First-principles data

Calculations on AlCuAgF<sub>6</sub> (C2/c) with r2SCAN+U yield an average net Bader charge per Ag atom of 0.85 e, an average net Bader charge per Cu atom of 1.45 e, an average net Bader charge per Al atom of 2.63 e and an average net Bader charge per F atom of -0.82 e.
With r2SCAN meta-GGA, we obtain for ScAl2Ge2 (P-3m1) an average net Bader charge per Sc atom of 1.52 e, an average net Bader charge per Al atom of 1.79 e and an average net Bader charge per Ge atom of -2.55 e.